DFT results

r²SCAN run on TmPtGe2 (Immm) finished: average interband ε_2 from 800 to 2500 nm = 21.3, average C_abs/V of a small sphere in water (λ = 700–1350 nm) = 5.9 μm² per μm³, average C_abs/V of a small sphere in water (λ = 400–700 nm) = 12.2 μm² per μm³
r²SCAN run on Ga2As2Te5 (P-3m1) finished: average interband ε_2 from 800 to 2500 nm = 46.6, average C_abs/V of a small sphere in water (λ = 700–1350 nm) = 2.7 μm² per μm³, average C_abs/V of a small sphere in water (λ = 400–700 nm) = 9.3 μm² per μm³
r²SCAN run on DyMn2Si2 (I4/mmm) finished: average interband ε_2 from 800 to 2500 nm = 27.0, average C_abs/V of a small sphere in water (λ = 700–1350 nm) = 5.3 μm² per μm³, average C_abs/V of a small sphere in water (λ = 400–700 nm) = 15.2 μm² per μm³
r²SCAN run on Hf3N (R-3c) finished: average interband ε_2 from 800 to 2500 nm = 24.0, average C_abs/V of a small sphere in water (λ = 700–1350 nm) = 4.9 μm² per μm³, average C_abs/V of a small sphere in water (λ = 400–700 nm) = 15.1 μm² per μm³
r²SCAN run on Sc12Ni6Bi (Im-3) finished: average interband ε_2 from 800 to 2500 nm = 35.8, average C_abs/V of a small sphere in water (λ = 700–1350 nm) = 5.6 μm² per μm³, average C_abs/V of a small sphere in water (λ = 400–700 nm) = 15.8 μm² per μm³
r²SCAN run on Cs5Bi2 (Ibam) finished: average interband ε_2 from 800 to 2500 nm = 1.08, average C_abs/V of a small sphere in water (λ = 700–1350 nm) = 1.2 μm² per μm³, average C_abs/V of a small sphere in water (λ = 400–700 nm) = 12.3 μm² per μm³
r²SCAN run on Bi10Se3 (R-3m), wavelength: 633, thickness: 10 finished: average interband ε_2 from 800 to 2500 nm = 38.3
r²SCAN run on CsNb4O6 (P4/mmm) finished: average interband ε_2 from 800 to 2500 nm = 8.0, average C_abs/V of a small sphere in water (λ = 700–1350 nm) = 6.7 μm² per μm³, average C_abs/V of a small sphere in water (λ = 400–700 nm) = 19.8 μm² per μm³
r²SCAN run on Sc2FeSi2 (C2/m) finished: average interband ε_2 from 800 to 2500 nm = 32.5, average C_abs/V of a small sphere in water (λ = 700–1350 nm) = 5.0 μm² per μm³, average C_abs/V of a small sphere in water (λ = 400–700 nm) = 15.7 μm² per μm³
r²SCAN run on Co2Al (P-3m1) finished: average interband ε_2 from 800 to 2500 nm = 23.8, average C_abs/V of a small sphere in water (λ = 700–1350 nm) = 4.5 μm² per μm³, average C_abs/V of a small sphere in water (λ = 400–700 nm) = 20.3 μm² per μm³
r²SCAN run on BaRh6B4 (P6/mmm) finished: average interband ε_2 from 800 to 2500 nm = 18.7, average C_abs/V of a small sphere in water (λ = 700–1350 nm) = 6.0 μm² per μm³, average C_abs/V of a small sphere in water (λ = 400–700 nm) = 20.3 μm² per μm³
r²SCAN run on Ti2TaSn (Cmcm) finished: average interband ε_2 from 800 to 2500 nm = 38.3, average C_abs/V of a small sphere in water (λ = 700–1350 nm) = 5.0 μm² per μm³, average C_abs/V of a small sphere in water (λ = 400–700 nm) = 13.5 μm² per μm³